{"compound": "hexagonal GaN", "system": "B_Ga-Ca_Ga pair, charge 0, spin 1/2, about Cs symmetry, nucleus: Ga with 4 N at 1.88 to 1.96 Å, 1.96 Å from the atom with the most spin, mean of 2 alike", "method": "DD-PBE0 on HSE06 geometries", "⁶⁹Ga quadrupole coupling constant [MHz]": 19.0, "net unpaired spin inside the atomic Voronoi polyhedron [electrons]": -0.004}